{"formula": "SbVF₈", "sg": "C2/m", "case": "on the lattice of SbTaF8", "xc": "PBE+D3(BJ)", "density of electronic states g(E) within roughly 0.2 eV on either side of the Fermi level [states/eV per atom]": 0.318, "spin polarization near the Fermi level [%]": 67.89, "max. atomic spin moment ms [μB]": 0.502}